DFT results

IrAl(110) substrate with the CsCl-type structure and a thin melt-quenched Si3N4 coating, 47 atoms/nm² layer, averaged over 2 samples, 101 Å² surface cell / LAK + Boltzmann transport (remark: the same calculation in r2SCAN missed its lab check on pure metals; a learned potential made the layer; a wider cell would probably scatter more) / diffusivity of surface scattering, 1 - p (0 if perfectly specular): 0.452 / thickness-normalized surface resistivity contribution, Δρ·t per surface, thick film, current-direction average: 22.06 μΩ cm nm / one surface's contribution to (ρ − ρ0)d in a thick film with current along [001]: 13.74 μΩ cm nm / one surface's contribution to (ρ − ρ0)d in a thick film with current along [1-10]: 30.65 μΩ cm nm
Ge substituting for one Si atom at a depth of 2.6 Å in Si-terminated RhSi(011) (MnP structure), axis convention b < a < c / BEEF-vdW on rescaled rev-vdW-DF2 geometries (remark: the same calculation in rev-vdW-DF2 missed its lab check on pure metals) / reaction energy ΔE for host + Ge(s) → Ge-substituted host + Si(s): 0.70 eV / ΔE_seg (this site minus the equivalent site at 4.2 Å depth): 0.04 eV
SiGe (F-43m) with Ga on 1.56% of the Si sites (3.7×10²⁰ cm⁻³), ordered alloy, periodic array of neutral dopants, at the undoped r2SCAN lattice, no spin-orbit coupling / TASK on r²SCAN geometries (remark: the same calculation in HSE06 missed its lab check) / theoretical doped-minus-undoped band gap difference using the host-like band edges: -0.044 eV
clean TiN(100), C atom (in C8H10O2Ru; bonded to 3 H and C; 3.3 Å above the adsorbate-free surface's top heavy atom) of the adsorbed product of the step Ru(dmbd)(CO)3 → Ru(dmbd)(CO)2* + CO* (dmbd = 2,3-dimethylbutadiene), θ = 0.86 nm⁻² / r²SCAN ΔSCF on r²SCAN+rVV10 geometries (remark: not checked against measurements; the product may have lower forms) / core-level C 1s binding-energy shift (relative to C bonded to 3 H and C in gaseous Ru(dmbd)(CO)3, after adding the adsorbate-free surface's work function): -2.80 eV / initial-state part of the C 1s shift (relative to C bonded to 3 H and C in gaseous Ru(dmbd)(CO)3, after adding the adsorbate-free surface's work function): -0.91 eV / final-state (screening) part of the C 1s shift (relative to C bonded to 3 H and C in gaseous Ru(dmbd)(CO)3, after adding the adsorbate-free surface's work function): -1.89 eV
vacant O site near the boundary between non-crystalline ZrO2 and non-crystalline SiO2, 5.4 Å into the amorphous SiO2 from interface 1, total charge 0, reaction: Si-Si + H2 → Si-H + H-Si / HSE06 (remark: one path at one site in one model; may include a change elsewhere in the stack; not checked against measurements) / activation barrier in the forward direction: 2.43 eV / reverse activation energy: 2.41 eV / reaction energy ΔEr (EFS − EIS): 0.02 eV
surface-fluorinated α-Al2O3(0001), 10.2 F nm⁻², top Al atom (originally bonded to 3 F and 3 O) carrying 1 acac (the surface has 1 F fewer), reconstructed surface, 1.37 nm² cell / r²SCAN+rVV10 (remark: the starting site has a lower form; the surface has many rebuilt forms, and lower ones may exist) / q_Bader(Al): 2.61 e / Q_Bader(ligands, total): -0.82 e / Al atom outward displacement: -0.04 angstrom / minimum Al-surface bond length: 1.78 angstrom / number of unbroken bonds between the Al atom and the surface: 4
Rh (metallic rhodium) (space group Fm-3m, no. 225), stretched along [100], otherwise unconstrained / r2SCAN (remark: this method missed its lab check; run without spin, though a magnetic state lies lower at the highest stress; in r2SCAN an instability sets in before the peak) / ideal tensile strength (ITS, first local maximum in true stress): 36.5 GPa / ratio of theoretical strength to Young's modulus (σth/E): 0.110
gaseous AsHCl2, name: dichloroarsine / ωB97X-D3(BJ) / Hirshfeld charge on As: 0.29 e / Hirshfeld charge on H: -0.01 e / Hirshfeld net atomic charge on each chlorine: -0.14 e
reaction NH3 + Si(OH)3(OSi(OH)3) → Si(OH)3(NH2) + Si(OH)4 in aqueous solution, 1 mol dm⁻³ in pure water, undissociated forms, no explicit solvent / LC-ωPBE-D3(BJ)/SMD//B3LYP-D4 (remark: checked against only a few measurements) / ΔG of reaction (25 °C): 43.0 kJ/mol
Cu(111) with adsorbed NF3 and no other surface species or termination layer, coverage 1.14 × 10¹⁴ cm⁻², molecular state / r²SCAN+rVV10 (remark: at best metastable, as a reacted form is lower in r2SCAN+rVV10) / length of the shortest adsorbate-to-surface N-Cu bond: 2.48 angstrom / largest Δd(F-N) on adsorption: -0.002 angstrom
reaction Ti(cyclo[CCHCHCHCH])Cl3* → TiCl3* + cyclo[CCHCHCHCH]* on Al-terminated γ-TiAl(110) / harmonic transition-state theory on r²SCAN+rVV10//rev-vdW-DF2 (remark: the same calculation in rev-vdW-DF2 missed its lab check on barriers; the slab's lower magnetic state isn't used) / base-10 logarithm of the forward reaction rate constant in s⁻¹ at 200 °C: 6.5 / base-10 logarithm of the forward reaction rate constant in s⁻¹ at 300 °C: 7.7 / base-10 logarithm of the forward reaction rate constant in s⁻¹ at 400 °C: 8.5
β-Si3N4 (0001) with surface densities of 6.0 nm⁻² for NH2 and 6.0 nm⁻² for NH, Cl atom (in Cl2Si; bonded to Si; accepting 2 H bonds from N; one of 2 alike) of the adsorbed product of the step N-H* + N-SiCl3* → (N)2SiCl2* + HCl (earlier: SiCl4 binds at N-H and loses Cl as HCl), θ = 0.67 nm⁻² / PBEsol ΔSCF on r²SCAN+rVV10 geometries (remark: not checked against measurements; the product may have lower forms) / ΔEB(Cl 2p3/2) relative to Si-bonded Cl in SiCl4 gas: -3.14 eV
intermediate in the aqueous cleavage of the Si-P bond of SiH2(OH)-PH2 (a cluster model of phosphorus-doped silicon) by HF2⁻, 3 further explicit waters, etchant at 1 mol/L, associative path; at this point: adduct / B3LYP-D4/C-PCM / distance between the central Si and the leaving P: 2.290 angstrom / length of the new Si-F bond: 1.763 angstrom / bond angle between the newly attached and departing groups: 90 °
MFM capacitor at 0 V (ferroelectric: tetragonal P4mm PbTiO3 (001), both electrodes: Rh (001)), 17 cation planes thick, ending in TiO2, fcc Rh strained to fit the film, abrupt single-domain model / PBEsol with a finer k-mesh on r²SCAN+rVV10 geometries (remark: the same calculation in HSE06 missed its lab check; carriers spilled into the film in r2SCAN+rVV10, so barriers and fields reflect a pinned band edge, not the interface) / electron barrier Φe at the interface with negative bound polarization charge: 0.52 eV / electron barrier height for polarization directed toward the interface: -0.26 eV / hole injection barrier at the electrode from which the polarization points away: 1.12 eV / hole SBH at the interface on the head side of the polarization vector: 1.91 eV
monoclinic P21/c HfO2 doped with 6.25% Si on the cation sites, -1% biaxial strain relative to the polar phase's (001) plane, lowest-energy orientation for this phase, one Hf30Si2O64 SQS cell / HSE06 on r²SCAN+rVV10 geometries (remark: not checked against measurements; the monoclinic phase is strongly distorted) / theoretical E_gap (counting any defect levels): 5.94 eV
solid Zn(C9H16NO2)2 (C9H16NO2 has SMILES CCOC([O-])=CC(C)=NC(C)C), molecular crystal, sp. gr. P21/c, Z(primitive) = 4 / r²SCAN+rVV10//rev-vdW-DF2 (remark: the same calculation in rev-vdW-DF2 missed its lab check on differences between like compounds) / E_sub (no ZPE or thermal corrections): 147.0 kJ/mol / ΔH_sub(298 K) estimated as ΔE_static − 2RT: 142.0 kJ/mol